We ran PBE on ilmenite-type manganese metastannate (remark: doubtful: the gap is so narrow that the bands may be crossed or inverted) and found that its computed smallest valence-to-conduction band gap at the same k-point is 0.133 eV.